DFT results

HISS predicts that a Nb4W2Mo3(11-20) slab (P-3m1, No. 164) (film thickness 9.0 Å) has a density of states within about 0.2 eV of the Fermi level of 0.576 states/eV per atom. DFT-PBEsol predicts that the (100) surface of Y5PtSe4 (I4/mmm) (4.0 Å film) has a density of states within about 0.2 eV of the Fermi level of 1.349 states/eV per atom. DFT-r2SCAN gives a (110)-oriented slab of Cu8Sb (~11 Å thick, outermost Cu replaced by Au) (remark: doubtful) a density of states within about 0.2 eV of the Fermi level of 0.318 states/eV per atom. DFT-PBEsol predicts that a ScNiAlN(1 0 0) slab (P4/nmm, No. 129) (film thickness 6.6 Å) has a density of states within about 0.2 eV of the Fermi level of 0.565 states/eV per atom. DFT-PBEsol gives a Pd2Au(0 0 1) slab (C2/c, No. 15) (film thickness 6.9 Å) a density of states within about 0.2 eV of the Fermi level of 1.791 states/eV per atom. HISS predicts that a ScHfSn(1 0 0) slab (P4/nmm, No. 129) (film thickness 12.5 Å) has a density of states within about 0.2 eV of the Fermi level of 0.642 states/eV per atom. r²SCAN+SOC predicts that the (11-20) surface of BaSrPd2P2 (P-3m1) (8.3 Å film) has a density of states within about 0.2 eV of the Fermi level of 0.679 states/eV per atom. DFT-PBEsol gives a Co3Cu4(0 1 0) slab (Imm2, No. 44) (film thickness 8.9 Å) a density of states within about 0.2 eV of the Fermi level of 0.959 states/eV per atom, a spin polarisation near the Fermi level of -65.44 % and a largest spin moment on one atom of 1.824 μB. MVS gives a (110)-oriented slab of TiPd2Sn (≈9-Å-thick layer) a density of states within about 0.2 eV of the Fermi level of 0.878 states/eV per atom. DFT-HSE06 predicts that the (0001) surface of La2Pd6P (R-3m) (5.7 Å film) has a density of states within about 0.2 eV of the Fermi level of 0.486 states/eV per atom. HSE12s gives a CaNiSi3(1 0 0) slab (I4mm, No. 107) (film thickness 8.1 Å) a density of states within about 0.2 eV of the Fermi level of 0.293 states/eV per atom. SOGGA gives a (10-10) film of YAgSn (about 8 Å thick) a density of states within about 0.2 eV of the Fermi level of 0.631 states/eV per atom. DFT-HSE06 predicts that an AgAl3(1 1 0) slab (P4/nmm, No. 129) (film thickness 6.1 Å) has a density of states within about 0.2 eV of the Fermi level of 0.351 states/eV per atom. r²SCAN+SOC predicts that a Ti2GaGe3(1 1 0) slab (Amm2, No. 38) (film thickness 7.7 Å) has a density of states within about 0.2 eV of the Fermi level of 0.493 states/eV per atom. DFT-HSE06 gives the (010) surface of La5NS4 (R-3m) (7.9 Å film) a density of states within about 0.2 eV of the Fermi level of 0.485 states/eV per atom. DFT (LDA) gives the (010) surface of TiTe (Pnma) (11.0 Å film) a density of states within about 0.2 eV of the Fermi level of 0.939 states/eV per atom. rMS-RPBEl predicts that Mg5Zr4 (I4/mmm, No. 139) has a density of states within about 0.2 eV of the Fermi level of 0.656 states/eV per atom. DFT-PBEsol predicts that a Sc3Hf4Zr4(0 0 1) slab (Immm, No. 71) (film thickness 17.4 Å) has a density of states within about 0.2 eV of the Fermi level of 1.333 states/eV per atom. DFT-HSE06 gives a (100) film of Pd5Ni7 (about 12 Å thick ({10-12} on the underlying hexagonal axes), with Ge for the outermost Pd) a density of states within about 0.2 eV of the Fermi level of 0.325 states/eV per atom, a spin polarisation near the Fermi level of -21.11 % and a largest spin moment on one atom of 1.310 μB. DFT-HSE06 predicts that a (100)-oriented slab of Zr2Co2Sn (~11 Å thick, indexed on the ordered crystal's axes, outermost Co replaced by Ir) has a density of states within about 0.2 eV of the Fermi level of 0.492 states/eV per atom. DFT-PBEsol predicts that a NbNi3(0001) slab (P63/mmc, No. 194) (film thickness 8.5 Å) has a density of states within about 0.2 eV of the Fermi level of 0.697 states/eV per atom. DFT-PBEsol predicts that a PtNi2Si3(11-20) slab (R3m, No. 160) (film thickness 7.4 Å) has a density of states within about 0.2 eV of the Fermi level of 0.398 states/eV per atom. HISS predicts that the (0001) surface of Ir2Rh (P-3m1) (13.2 Å film) has a density of states within about 0.2 eV of the Fermi level of 0.682 states/eV per atom. DFT-PBEsol gives Nb8Co (I4/mmm, No. 139) a density of states within about 0.2 eV of the Fermi level of 0.892 states/eV per atom, a shear modulus (Hill average) of 53.78 GPa, a Young's modulus (Hill average) of 147.6 GPa, an elastic constant C11 of 288.1 GPa, an elastic constant C12 of 153.2 GPa and an elastic constant C13 of 138.8 GPa. DFT (LDA) predicts that a TiTaW2(0 1 0) slab (Imm2, No. 44) (film thickness 9.0 Å) has a density of states within about 0.2 eV of the Fermi level of 1.042 states/eV per atom. DFT-HSE06 predicts that a La6In2Al(10-10) slab (P-62m, No. 189) (film thickness 7.3 Å) has a density of states within about 0.2 eV of the Fermi level of 1.151 states/eV per atom. DFT-PBEsol gives a PdAu4Al(0 1 0) slab (Amm2, No. 38) (film thickness 8.0 Å) a density of states within about 0.2 eV of the Fermi level of 0.423 states/eV per atom. DFT-PBEsol predicts that a Ti3Ru2Sn3(10-10) slab (P-62m, No. 189) (film thickness 18.8 Å) has a density of states within about 0.2 eV of the Fermi level of 0.618 states/eV per atom. DFT-PBEsol predicts that the (110) surface of Ag4CuAl3 (P2/m) (9.8 Å film) has a density of states within about 0.2 eV of the Fermi level of 0.294 states/eV per atom. r²SCAN+SOC predicts that the (110) surface of Nb2VAu (P4/mmm) (6.8 Å film) has a density of states within about 0.2 eV of the Fermi level of 0.862 states/eV per atom. DFT-r2SCAN gives the (100) surface of CaLa5Au6 (Immm) (7.9 Å film) a density of states within about 0.2 eV of the Fermi level of 0.788 states/eV per atom. DFT-HSE06 gives a TiTa2Ge6(0 0 1) slab (C222, No. 21) (film thickness 6.7 Å) a density of states within about 0.2 eV of the Fermi level of 0.567 states/eV per atom.